AgFeGa4Se8 (C2) (+2.25% shear strain between [010] and [100]) was studied in DFT (PBE), where its magnetization M equals 0.29 μB/atom.
CoNiCu₂ (P3m1, No. 156) was studied in DFT (PBE), where its magnetization M equals 0.54 μB/atom.
Li₂FeCoO₄ (C2/m, No. 12) was studied in hybrid DFT (HSE06), where its magnetization M equals 0.62 μB/atom.
Fe₂CoB (I4̄, No. 82) was studied in DFT (PBE), where its magnetization M equals 1.32 μB/atom.